Task: estimate the transition-state theory on optB88-vdW//r2SCAN+rVV10 (no better than guessing on published processes) result for the initial uptake of (cyclopentadienyl)tris(dimethylamido)hafnium after the inhibitor 2,2,6,6-tetramethyl-3,5-heptanedione (enol) (100 Pa; a layer with a one-molecule gap in each cell wherever it stays) on bare Ru(0001) surface relative to amorphous HfO2 with 6.7 OH nm⁻² (precursor partial pressure 10 Pa) (remark: r2SCAN+rVV10 missed its lab check on sticking probabilities; first steps on ideal surfaces, not a film's selectivity; one patch of a glass that a learned potential made; this approach missed its lab check on selectivity; uptake on Ru(0001) is rough).
Answer: log10 of the uptake selectivity for Ru(0001) over HfO2 (ratio of rates) at 150 °C 0.0 and log10 of the uptake selectivity for Ru(0001) over HfO2 (ratio of rates) at 250 °C 0.0